DFT results

Crystal & Symmetry & Theory & Remark & Result \\
\hline
Pr$_3$AgO$_6$ & No. 2 & DFT-HSE06 & 4f levels left out & calculated smallest direct band-gap energy E$_g$,dir 2.58 eV \\
LiLaTi$_2$O$_6$ & No. 65 & DFT-HSE06 & - & calculated smallest direct band-gap energy E$_g$,dir 3.32 eV \\
PbTaF$_7$ & No. 11 & DFT-HSE06 & - & calculated smallest direct band-gap energy E$_g$,dir 7.17 eV; calculated energy gap including spin-orbit interaction 6.39 eV; calculated density 6.88 g/cm³; decomposition energy (negative if stable) -65 meV per atom \\
Hg2AsCl & P2/m & DFT-HSE06 & - & calculated smallest direct band-gap energy E$_g$,dir 0.78 eV \\